Computed values

trigonal Al5As6In (P31m, #157); PBEsol+D3; volume 23.7 Å³/atom
cubic C3Y2 (I-43d, #220), (001) biaxial strain, ε = +1.5%; r2SCAN; density 4.956 g/cm³; mean distance to the nearest neighbour 1.794 Å; shortest distance from C to its first shell of neighbours 1.327 Å; longest distance from C to its first shell of neighbours 1.336 Å; strain normal to the (001) plane -0.685 % [experimental value: C3Y2 (Pu2C3 type, I-43d): density 5.09 g/cm³ (X-ray density; prepared at 70 kbar, 1300 C, X-ray diffraction)]